According to r2SCAN with HSE06 band edges, a nitrogen-on-oxygen substitution (NO) in wolframite-type GaTaO$_{4}$ (Wyckoff position 4g (0.27, 0.39, 0.42)) has a zero phonon line (electron capture at charge 0) of 2.84 eV, a relaxation energy (electron capture at charge 0) of 1.31 eV, a mean phonon energy (electron capture at charge 0) of 58 meV, a lower bound on the Huang Rhys factor (electron capture at charge 0) of 22.5, a classical barrier to nonradiative capture (electron capture at charge 0) of 0.45 eV and an emission peak if radiative (electron capture at charge 0) of 1.53 eV.